First-principles data

Formula, Case, Method, Remark, Quadrupole coupling C_Q of ¹⁷O [MHz]
a-InGaZnO4 model prepared by cooling at 270 K/ps, "O atom (bonded to 2 In and 1 Zn; 3.81 Å from the defect) at interstitial H (charge +1; as a hydroxyl; nearest metals In at 2.4 Å, In at 2.6 Å, Zn at 2.8 Å, Zn at 2.8 Å and Ga at 2.8 Å)", LAK on r2SCAN geometries, such values missed their lab check; a learned potential made the glass, 5.25